Calculated properties

With r2SCAN, we obtain for a P vacancy complexed with a Mg substitutional on Ga in zinc-blende gallium phosphide (charge +2, atom: Mg with 3 P at 2.41 Å, part of the defect) a Bader charge of Mg (ground state) of 1.52 e.